Simulation summary

| Crystal | Space group | Case | Functional | Calculated E_gap [eV] |
|---|---|---|---|---|
| ordered PbSe0.75Te0.25 | #166 | - | TPSS | 0.41 |
| ordered Ge1.5Si1.5N4 | #6 | -1% biaxial strain parallel to (010) | HSE06@PBE | 4.94 |